PBEsol on HSE06 geometries gives Au on Si's site next to interstitial Fe in diamond cubic Si [Fd-3m] (charge 0, spin 3/2, about Cs symmetry, nucleus: Si with 4 Si at 2.34 to 2.41 Å and 1 Fe at 2.40 Å, 2.4 Å from the atom with the most spin, mean of 2 alike) (remark: another electronic state than HSE06's; not a gapped ground state in this method) a net spin on the atom (in its Voronoi cell) of 0.080 electrons. harmonic transition-state theory on RPBE//rev-vdW-DF2 gives the reaction Ir(cod)(Cp)* → Ir(cyclo[CCHCHCHCH])(cod)* + H* on Ir(111) precovered with 7.4 O per nm² (1.61 nm² cell, cod: 1,5-cyclooctadiene) (remark: the barrier may be too high, as the path starts above the reactants' lowest state; may be too fast, as any rise to the separated fragments isn't counted; the reactant is unbound in this method, so this means little) a log10 of the forward rate constant in s⁻¹ (200 °C) of 1.8, a log10 of the forward rate constant in s⁻¹ (300 °C) of 3.8 and a log10 of the forward rate constant in s⁻¹ (400 °C) of 5.2. r²SCAN+rVV10//rev-vdW-DF2 gives the reaction Mo(C6H6)(CO)3* + O* → Mo(CO)3* + cyclo[CH(O)CHCHCHCHCH]* on Mo(110) precovered with 9.1 O per nm² (1.75 nm² cell) (remark: the same calculation in rev-vdW-DF2 missed its lab check on clean surfaces' barriers; the path's real top is probably higher; only an estimate, as no saddle converged; the clean surface's cell may differ in width; the clean surface's value is doubtful) an energy of the transition state less that on the clean surface, both relative to the gas of 2.29 eV. GGA-PBEsol gives the band of the antisymmetric Hf-O stretch of O bonded to three Hf and Ti (mixed with the Hf-O stretch of O bonded to Hf and Ti; Ti-O stretch of O bonded to three Hf and Ti; one mode per cell) at the reacting site after the step O-H* + TiCl4 → O-TiCl3* + HCl on (-111) facet of monoclinic HfO2 hydroxylated to 2.3 terminal and 2.3 bridging OH sites per nm² (1.3 nm² cell) (remark: the product may have lower forms) a mean length of the stretching bonds of 2.264 Å.